According to r²SCAN+rVV10, Li5MgSbTe2 (P-3m1) has a formation energy of -1.01 eV per atom.

At the r2SCAN meta-GGA level, triclinic NbZrBaSe5 (#1) shows a formation energy of -1.55 eV per atom.

At the r2SCAN meta-GGA level, rhombohedral Li4O3 (#160) shows a formation energy of -1.70 eV per atom.

At the r²SCAN+rVV10 level, monoclinic AlLa2Se5 (#6) (non-spin-polarized) shows a formation energy of -1.78 eV per atom.

According to r2SCAN meta-GGA, tetragonal PtTe (#131) has a formation energy of -0.31 eV per atom.

At the r2SCAN meta-GGA level, tetragonal IrHfPtO6 (#102) shows a formation energy of -1.71 eV per atom.

According to r2SCAN meta-GGA, tetragonal Nb4FeTe4 (#124) has a formation energy of -0.48 eV per atom.

According to r2SCAN meta-GGA, tetragonal Be2Ni (#123) has a formation energy of -0.31 eV per atom.